Simulation summary

aqueous cleavage of the Ge-Ge bond of GeH(GeH3)2-GeH3 (a cluster model of germanium) by acid hydrolysis with H3O⁺, 3 further explicit waters, etchant at 1 mol/L, dissociative path by ωB97M-V/C-PCM//B3LYP-D4 (remark: this method missed its lab check; the change with temperature is unreliable; ωB97M-V's barriers for Ge and SiGe are far above those from measured etch rates) -> log10(k_Eyring/s⁻¹) per bond at 80 °C with 1 mol/L etchant -19.7, log10(k_Eyring/s⁻¹) per bond at 160 °C with 1 mol/L etchant -15.3